| compound | system | method | remark | electron affinity [eV] |
|---|---|---|---|---|
| zinc gallium selenide ZnGa2Se4 | 2D sheet, using the ZnGa2S4 cell parameters | HSE | - | 2.99 |
| NiI2 | sheet | LDA | - | 5.04 |
| titanium bromide TiBr2 | 2D sheet, +2.4% uniaxial strain along the shortest lattice vector, other dimensions fixed | GGA-PBEsol | - | 4.10 |
| Al2 S1 Se1 | 2D sheet | GGA-PBEsol | doubtful | 4.10 |